rev-vdW-DF2 run on the reaction CNH* → CN* + H* on Si-terminated HfSi(210) (axes b < c < a) (remark: not checked against measurements) finished: reaction energy for separately adsorbed reactants and products = -0.01 eV
LAK ΔSCF on r²SCAN geometries run on amorphous Ga2O3 (a-Ga2O3), O atom (of a hydroxyl; neighbours Ga at 1.96 Å (which has 5 O), Ga at 2.05 Å (6 O), Ga at 2.14 Å (5 O); H at 0.992 Å; 0.99 Å from the defect) at interstitial H (charge +1; as a hydroxyl; nearest metals Ga at 2.4 Å, Ga at 2.4 Å, Ga at 2.5 Å, Ga at 2.5 Å and Ga at 2.6 Å) (remark: a learned potential made the glass; without the cell's charged background, about 0.2 eV higher per unit of positive charge) finished: core-electron binding energy shift ΔCEBE of O 1s from the O mean in the defect-free film = 1.20 eV
DFT (r2SCAN) run on OsAl [#221], Re diffusion via vacancies, on Al's site, paired with a vacancy of Al, rich limits set by the pure elements or spontaneous vacancies, ignoring other compounds (remark: this method missed its lab check; diffusion in real samples may be far faster) finished: Os-rich activation energy for diffusion via equilibrium vacancies = 7.58 eV, Al-rich activation energy for diffusion via equilibrium vacancies = 8.46 eV
RPBE//r²SCAN+rVV10 run on Mo(110) with an ordered (2×1) O adlayer in triply coordinated sites at θ = 1/2, reaction SiH3(NiPr2) → SiH3* + NiPr2* (dissociative adsorption), 1.12 nm² cell (remark: not checked against measurements) finished: adsorption energy before reaction (negative if bound) = 0.88 eV, reaction energy relative to the separated reactants = 2.25 eV, ΔE_rxn from the separated reactants to the product, at the most favourable site found = 1.07 eV
PBEsol + SOC + Landauer transport run on fcc Ag(111) / bcc W(110) junction, listed from the bottom up, matched at 14:15 surface cells, strained by up to 1.6%, close-packed rows parallel (remark: the same calculation in r2SCAN missed its lab check; an idealized interface) finished: RA = 3.41 fΩ m², electron reflection coefficient R (mean), bottom Ag side incidence = 75.1 %, average electron reflection coefficient, incident from the top W = 71.5 %, G/A (Landauer) = 0.2148 ×10¹⁵ S/m²
HSE06 + transition-state theory with a kT/h prefactor run on a Si dangling bond (backed by two Si and one O) near the interface of HfSiO4 on Si(001), 0.7 Å into the Si from interface 1, the upper (001) face of Si against HfSiO4, total charge 0, reaction: Si-H + H′2 → Si-H′ + HH′ (remark: one path at one site in one model; the products have a lower arrangement; this method missed its lab check) finished: zero-point-corrected log10 of the reverse reaction rate in s⁻¹ at 125 °C = -10.5, zero-point-corrected log10 of the reverse reaction rate in s⁻¹ at 400 °C = -0.7
r²SCAN+rVV10 run on 2×1-reconstructed (100) face of silicon with one hydrogen atom chemisorbed on every dimer atom, gain peak (mostly the Si-H stretch of SiH bonded to three Si; the lower in wavenumber of 2 such) in the infrared difference spectrum (after less before, reacting groups only, field normal to the surface, 20 cm-1 line width) of the step Si-H* + Hf(MeCp)2Me(OMe) → Si-Hf(MeCp)2(OMe)* + CH4, 1.2 nm² cell (remark: the product may have lower forms) finished: ω_harm = 2138 1/cm
r²SCAN ΔSCF on r²SCAN+rVV10 geometries run on bare monoclinic ZrO2(-111), surface Zr atom (bonded to 6 O, and to Cl of the adsorbate; 0.9 Å below the adsorbate-free surface's top heavy atom; one of 2 alike) beside intact adsorbed SiCl4, coverage 0.75 per nm² (remark: its lab check passed, but had no case like this; at best metastable, as a reacted form is lower; less sure for a transition metal in a compound) finished: XPS chemical shift of Zr 3d5/2 from the substrate component = 0.11 eV, initial-state component of the Zr 3d5/2 binding energy shift with respect to the substrate line = 0.08 eV, final-state term of ΔEB(Zr 3d5/2) relative to the substrate peak = 0.03 eV
ωB97M-V/C-PCM//B3LYP-D4 run on Si–Si oxidation in Si(OH)3–Si(SiH3)3 (Si cluster model) by CH3COOOH(aq), 3 further explicit waters, etchant at 1 mol/L, multistep oxidation (remark: this method missed its lab check) finished: Gibbs free energy barrier at 25 °C (largest rise from the reactants or any preceding minimum) = 80.2 kJ mol⁻¹, log10(k_Eyring/s⁻¹) per bond at 25 °C with 1 mol/L etchant = -1.3
RPBE//rev-vdW-DF2 run on an adlayer of atomic C on Al-terminated Ni2Al3(10-11), 1.21 nm² cell (remark: not checked against measurements; the surface itself rearranges; lies above a mixture of thinner and denser layers in rev-vdW-DF2) finished: average formation energy per adsorbed species at 5.8 per square nanometre, relative to CH4 and H2 in the gas phase = 2.15 eV, average formation energy per adsorbed species at 8.3 per square nanometre, relative to CH4 and H2 in the gas phase = 2.31 eV
rev-vdW-DF2 run on Si2H6 adsorbed on the Si-terminated TaSi2(10-12) surface pre-covered by 7.9 Br nm⁻², 1.53 nm² cell (remark: this method missed its lab check on clean surfaces; the surface itself rearranges; it may split as it lands; the layer has a lower arrangement that the search missed; may include a further rebuilding of the surface) finished: adsorption energy, with more negative values meaning stronger binding = -0.30 eV
RPBE ΔSCF on r²SCAN+rVV10 geometries run on bare Ru(0001), Si atom (in C3H9Si; bonded to 3 C, and to 3 Ru of the surface) of the adsorbed product of the step SiMe3(NMe2) → SiMe3* + NMe2*, coverage 0.99 per nm² (remark: its lab check passed, but had no case like this; the product may have lower forms) finished: binding energy of the Si 2p3/2 photoemission line (zero at the Fermi level, calibrated using one measured line) = 99.76 eV
hybrid DFT (HSE06) run on wurtzite GaN [#186], point defect Os_Ga, charge +3, spin 1, about C3v symmetry, nucleus: Ga with 4 N at 1.91 to 2.07 Å, 3.27 Å from the atom with the most spin, mean of 6 alike (remark: the isotropic part lacks core polarization) finished: A_iso(⁶⁹Ga) = 15.0 MHz, anisotropic part (A∥ − a_iso)/2 of the ⁶⁹Ga hyperfine interaction = 3.66 MHz
PBEsol ΔSCF on r²SCAN+rVV10 geometries run on pristine C54 TiSi2(001), C atom (in C2H6Al; bonded to 3 H and Al, and to Ti of the surface) of reacted AlHMe2 (split into C2H6Al (on Si and Ti) and H (on Si and Ti)), coverage 0.64 per nm² (remark: its lab check passed, but had no case like this; the thin slab distorts; the surface is metastable, as it has a lower form; other products may be lower) finished: binding energy of the C 1s photoemission line (zero at the Fermi level, calibrated using one measured line) = 284.32 eV
DFT (r2SCAN) run on Cu [#225], ordered alloy with Nb on 1 of 16 Cu sites, neutral Cu15Nb cell of symmetry Im-3m, in tension along [110], other stresses relaxed finished: σ_true at 1% tensile strain = 1.22 GPa, σ_true at 2.5% tensile strain = 2.59 GPa, σ_true at 5% tensile strain = 3.91 GPa, σ_true at 6.2% tensile strain = 4.10 GPa, σ_true at 7.5% tensile strain = 4.01 GPa, σ_true at 10% tensile strain = 2.62 GPa
ωB97X-D3(BJ) run on gaseous Zr(GeH3)(NMe2)3, name: tris(dimethylamido)(germyl)zirconium finished: Hirshfeld charge on Zr = 0.57 e, Hirshfeld charge on the germyl ligand = -0.27 e, q_Hirshfeld per NMe2 ligand = -0.10 e